First-principles data

| Compound | Symmetry | Theory | Average volume per atom [Å³ per atom] |
|---|---|---|---|
| triclinic BaSeF6 | P1 | DFT (r2SCAN) | 15 |